A C atom (in C6H18HfN3; bonded to 3 H and N; one of 6 alike) of the adsorbed product of the step O-H* + HfCp(NMe2)3 → O-Hf(NMe2)3* + CpH on α-cristobalite SiO2 (101) with silanol number α_OH = 4.9 nm⁻² (single silanols) (coverage 0.61 per nm²) was studied in r2SCAN ΔSCF on r2SCAN+rVV10 geometries (remark: not checked against measurements; the product may have lower forms), where its BE(C 1s) − BE(C 1s of C bound to 3 H and one N in gas-phase HfCp(NMe2)3) equals 0.03 eV, its C 1s BE shift (initial-state only, vs. C bound to 3 H and N in CpHf(NMe2)3 gas) equals 0.47 eV and its final-state contribution to the C 1s core-level shift relative to C bonded to 3 H and N in gas-phase HfCp(NMe2)3 equals -0.44 eV.